Task: estimate the r2SCAN result for the (001) Mo$_{2}$Nb surface (I4/mmm, No. 139) (4.8 Å thin film).
Answer: density of electronic states g(E) within roughly 0.2 eV on either side of the Fermi level 2.024 states/eV per atom

Q: What does PBEsol give for a (110) film of Ba3Ca (about 14 Å thick)?
A: The density of electronic states g(E) within roughly 0.2 eV on either side of the Fermi level is 1.531 states/eV per atom.

Q: What does SG4 give for the (001) Al$_{4}$CuPt surface (C2/m, No. 12) (14.1 Å thin film)?
A: The density of electronic states g(E) within roughly 0.2 eV on either side of the Fermi level is 0.387 states/eV per atom.

Q: What does HSE06 give for Sn$_{2}$ZnHf$_{6}$ (P-62m, No. 189)?
A: The density of electronic states g(E) within roughly 0.2 eV on either side of the Fermi level is 0.569 states/eV per atom.

Q: What does mBEEF give for the (110) AlPtFeHf surface (F-43m, No. 216) (4.4 Å thin film)?
A: The density of electronic states g(E) within roughly 0.2 eV on either side of the Fermi level is 0.724 states/eV per atom and the largest local spin magnetic moment μ$_{spin}$ is 2.522 μ_B.

Q: What does r2SCAN give for the (110) Ru$_{2}$BaO$_{8}$ surface (C2/m, No. 12) (4.7 Å thin film)?
A: The density of electronic states g(E) within roughly 0.2 eV on either side of the Fermi level is 0.626 states/eV per atom, the spin polarisation of the electronic states near the Fermi level is 99.73 % and the largest local spin magnetic moment μ$_{spin}$ is 0.451 μ_B.

Task: estimate the r²SCAN+D3(BJ)-ATM result for the (11-20) Ga$_{2}$Mo$_{3}$TiC$_{2}$ surface (P3m1, No. 156) (6.1 Å thin film).
Answer: density of electronic states g(E) within roughly 0.2 eV on either side of the Fermi level 0.709 states/eV per atom

Task: estimate the SCAN+rVV10 result for a two-dimensional crystal of tin ditelluride (R-3m, No. 166) (2 layers thick).
Answer: density of electronic states g(E) within roughly 0.2 eV on either side of the Fermi level 0.435 states/eV per atom

Q: What does HSE06 give for a (001)-oriented film of Ga$_{2}$La$_{3}$Ge$_{4}$ (~8 Å thick, indexed on the ordered crystal's axes, outermost Ga replaced by In)?
A: The density of electronic states g(E) within roughly 0.2 eV on either side of the Fermi level is 0.407 states/eV per atom.

Task: estimate the PBEsol result for a (100)-oriented film of In$_{2}$AuPd$_{2}$ (~11 Å thick, indexed on the ordered crystal's axes, outermost In replaced by Sn).
Answer: density of electronic states g(E) within roughly 0.2 eV on either side of the Fermi level 0.363 states/eV per atom

Q: What does PBEsol+D3 give for the (101) gallium-III surface (I4/mmm, No. 139) (9.5 Å thin film) (remark: doubtful)?
A: The density of electronic states g(E) within roughly 0.2 eV on either side of the Fermi level is 0.281 states/eV per atom.

Task: estimate the HISS+SOC result for the (100) AgAuHf surface (P4/nmm, No. 129) (6.9 Å thin film).
Answer: density of electronic states g(E) within roughly 0.2 eV on either side of the Fermi level 0.472 states/eV per atom